DFT results

According to Boltzmann equation in the hybrid HSE06, Cu2BeGeTe4 [I-42m] (temperature: 300) has an average frequency-normalised phonon broadening at 300 K at the HSE06 level of 1.0 % and an off-diagonal fraction κ_OD/κ_L at 300 K from phonon Boltzmann transport at the HSE06 level of 0.73 %.
According to Boltzmann equation in the hybrid HSE06, La4Sn3 [I-43d] has an average frequency-normalised phonon broadening at 300 K at the HSE06 level of 1.1 %.
According to Boltzmann equation in the hybrid HSE06, lanthanum chromium borate [R32] has an average frequency-normalised phonon broadening at 300 K at the HSE06 level of 0.9 %.
According to Boltzmann equation in the hybrid HSE06, Li5Mn6O12 [P1] has an average frequency-normalised phonon broadening at 300 K at the HSE06 level of 9.0 %.
At the Boltzmann equation in the hybrid HSE06 level, CrVO4-type iron orthovanadate (temperature: 300) shows an average frequency-normalised phonon broadening at 300 K at the HSE06 level of 2.3 % and a HSE06 coherence fraction κ_C/(κ_P + κ_C) at 300 K of 4.79 %.
According to Boltzmann equation in the hybrid HSE06, barium hypomanganate [R-3m] has an average frequency-normalised phonon broadening at 300 K at the HSE06 level of 8.8 %.
According to Boltzmann equation in the hybrid HSE06, spinel nickel orthogermanate has an average frequency-normalised phonon broadening at 300 K at the HSE06 level of 1.1 %.
According to Boltzmann equation in the hybrid HSE06, Na2HgGeTe4 [I-4] (temperature: 300) has an average frequency-normalised phonon broadening at 300 K at the HSE06 level of 15.9 %.
At the Boltzmann equation in the hybrid HSE06 level, Ca2Ga2SiO6(OH)2 [I-42m] shows an average frequency-normalised phonon broadening at 300 K at the HSE06 level of 18.6 %.
According to Boltzmann equation in the hybrid HSE06, neodymium hafnium oxide pyrochlore has an average frequency-normalised phonon broadening at 300 K at the HSE06 level of 10.5 %.
According to Boltzmann equation in the hybrid HSE06, Rb2Mn3O4 [Ibam] (temperature: 300) has an average frequency-normalised phonon broadening at 300 K at the HSE06 level of 5.6 % and an off-diagonal fraction κ_OD/κ_L at 300 K from phonon Boltzmann transport at the HSE06 level of 24.45 %.
According to Boltzmann equation in the hybrid HSE06, cryolite-type Na3CuF6 has an average frequency-normalised phonon broadening at 300 K at the HSE06 level of 11.9 %.
At the Boltzmann equation in the hybrid HSE06 level, LiYNiF6 [P42nm] shows an average frequency-normalised phonon broadening at 300 K at the HSE06 level of 12.3 %.
At the Boltzmann equation in the hybrid HSE06 level, AgMoO2(AsO4) [P212121] shows an average frequency-normalised phonon broadening at 300 K at the HSE06 level of 9.1 %.
According to Boltzmann equation in the hybrid HSE06, manganese orthoarsenate [I-4] (temperature: 300) has an average frequency-normalised phonon broadening at 300 K at the HSE06 level of 3.8 % and an off-diagonal fraction κ_OD/κ_L at 300 K from phonon Boltzmann transport at the HSE06 level of 45.29 %.